Computed values

NaCl-type GaP, neutral Ga vacancy, periodic cell with 32 atoms | r²SCAN | density of states within about 0.4 eV of the Fermi energy: 0.444 states/eV per atom
CaAlF6 (space group Fm-3m), neutral F vacancy, periodic cell with 32 atoms | PBEsol | density of states within about 0.4 eV of the Fermi energy: 0.941 states/eV per atom
ScPd7P2 (space group I4/mmm) | N12 | density of states within about 0.4 eV of the Fermi energy: 0.389 states/eV per atom
Pt3Au2Cu4 (space group C2/m), neutral Cu-on-Pt antisite defect (next to 3 Au, 6 Cu and 3 Pt), periodic cell with 36 atoms | r²SCAN | density of states within about 0.4 eV of the Fermi energy: 0.401 states/eV per atom
Al8C3N4 (space group R-3m), Mg replacing Al (next to 3 C), 1/24 substitution | r²SCAN | density of states within about 0.4 eV of the Fermi energy: 0.124 states/eV per atom
TiAu2 (space group I4/mmm), Li replacing Au, 1/18 substitution | PBEsol | density of states within about 0.4 eV of the Fermi energy: 0.716 states/eV per atom | DOS spin polarization near E_F: 20.50 % | net spin magnetic moment per cell: 2.932 μB | maximum site-projected spin moment: 0.284 μB
PtAu (space group Pmmn) | r2SCAN+SOC | density of states within about 0.4 eV of the Fermi energy: 0.794 states/eV per atom
ε-Ti2N (space group P42/mnm) | SCAN+rVV10 | density of states within about 0.4 eV of the Fermi energy: 0.469 states/eV per atom
YCoGe (space group P4/nmm), neutral Ge vacancy, periodic cell with 24 atoms | HISS | density of states within about 0.4 eV of the Fermi energy: 0.367 states/eV per atom
PtTe (space group R-3m), Ru replacing Pt, 1/14 substitution | HSE06 | density of states within about 0.4 eV of the Fermi energy: 0.406 states/eV per atom
ordered Hf0.5Ti3.5Mo3 (space group Pm) | HISS | density of states within about 0.4 eV of the Fermi energy: 0.876 states/eV per atom
Ba3Au2In7 (space group C2/m), neutral Ba vacancy (16-fold site), 36-atom cell | HSE12s | density of states within about 0.4 eV of the Fermi energy: 0.423 states/eV per atom
ScRh6P4 (space group P-6) | r²SCAN | density of states within about 0.4 eV of the Fermi energy: 0.445 states/eV per atom
ZrTiSe3Te (space group P3m1), Nb replacing Ti, 1/4 substitution | LDA | density of states within about 0.4 eV of the Fermi energy: 0.401 states/eV per atom
pašavaite (Pd3Pb2Te2), neutral B interstitial defect, periodic cell with 28 atoms | r²SCAN | density of states within about 0.4 eV of the Fermi energy: 0.319 states/eV per atom
D019 WIr3, Zn replacing Ir, 1/18 substitution | r²SCAN | density of states within about 0.4 eV of the Fermi energy: 0.548 states/eV per atom